First-principles data

[GGA-PBEsol] SrLaNO [R3m]: volume = 18 Å³/atom
[r²SCAN] rhombohedral Ca2HgO3 [R-3m, no. 166]: volume = 16 Å³/atom
[SevenNet-l3i5 (machine-learned potential)] hexagonal Ti2RhPtGa2 [P-6m2, no. 187]: volume = 15 Å³/atom
[HSE] hexagonal Ba2PtCuSb2 [P-6m2, no. 187]: volume = 30 Å³/atom
[r²SCAN] orthorhombic AgCuAl [Ama2, no. 40]: volume = 14 Å³/atom
[PET-OMat-S (machine-learned potential)] hexagonal YPd3Al2 [P6/mmm, no. 191]: volume = 18 Å³/atom
[HISS] trigonal Hg3Zn3S2Te4 [P3m1, no. 156]: volume = 28 Å³/atom
[GGA-PBEsol] tetragonal IrCoNi2Si2 [P4mm, no. 99]: volume = 12 Å³/atom
[PET-OMat-S (machine-learned potential)] tetragonal HfNb2Pt [P4_2/mmc, no. 131]: volume = 18 Å³/atom
[TM] BaPdCuGa [R3m], +3% biaxial strain in the (0001) plane: volume = 24 Å³/atom
[r²SCAN] orthorhombic CaCu2C2 [Fddd, no. 70]: volume = 12 Å³/atom
[HSE] orthorhombic Ti4TaV3Mn2 [Amm2, no. 38], ε_[100] = +3%, uniaxial: volume = 15 Å³/atom